Calculated properties

- Mn-Fe-Co compound MnFe3Co2 in Pm, monoclinic: DFT-r2SCAN formation energy -0.1 eV/atom
- TiTaFePt in F-43m: BLYP (remark: doubtful: it includes the strain energy of another functional's geometry) formation energy -0.4 eV/atom
- Ta2NbGe2 in P4/mbm: DFT-PBEsol formation energy -0.4 eV/atom
- Cu-Al compound Cu8Al3 in C2/m, monoclinic: DFT-r2SCAN formation energy -0.2 eV/atom
- ScGaWO6 in P-31c: rSCAN (remark: doubtful: it includes the strain energy of another functional's geometry) formation energy -2.6 eV/atom
- SSeTe4Zn6 in Cm, monoclinic: DFT (LDA) (remark: doubtful: it includes the strain energy of another functional's geometry) formation energy -0.4 eV/atom
- NbRh in P2/m: DFT-PBEsol formation energy -0.4 eV/atom
- CoFeAs in F-43m: rSCAN (remark: doubtful: it includes the strain energy of another functional's geometry) formation energy 0.2 eV/atom